Calculated properties

Task: estimate the r²SCAN result for CaCdSn (space group F-43m).
Answer: energy of formation -0.49 eV per atom

Q: What does r2SCAN+rVV10 give for Rb2Pt3O8 (space group C2/m)?
A: The calculated band gap is 0.00 eV.

Task: estimate the r2SCAN+rVV10 result for Cu2GeSe2S (space group Imm2).
Answer: energy of formation -0.31 eV per atom

Task: estimate the r²SCAN result for Mn2GeN3 (space group Cmc21).
Answer: density 5.33 g/cm³, cohesive energy 4.49 eV/atom and states at Fermi level 0.082 per eV per atom

Task: estimate the r²SCAN result for RuIn3 (space group P42/mnm).
Answer: net moment 0.00 μB per atom

Q: What does r²SCAN give for WGeP (space group C2/m)?
A: The bulk modulus is 182 GPa.

Task: estimate the r2SCAN+U result for Li2Fe2(PO4)(P2O7) (space group Cm).
Answer: volume 10.9 Å³ per atom

Task: estimate the optB86b-vdW result for Na4AgBr5 (space group R-3m).
Answer: density 3.87 g/cm³ and energy above competing phases 7 meV/atom

Task: estimate the r²SCAN result for VNiSi (space group Pnma) (without spin polarization).
Answer: density 6.38 g/cm³, cohesive energy 5.27 eV/atom and states at Fermi level 0.815 per eV per atom

Task: estimate the r2SCAN+rVV10 result for KLaTe4 (space group P4/nbm).
Answer: density 5.36 g/cm³ and cohesive energy 3.72 eV/atom

Task: estimate the PBE0 result for SrHfO3 (strontium hafnate) (space group P4mm).
Answer: net moment 0.00 μB per atom

Q: What does r²SCAN give for MgFeInS4 (space group Imma)?
A: The energy of formation is -0.90 eV per atom.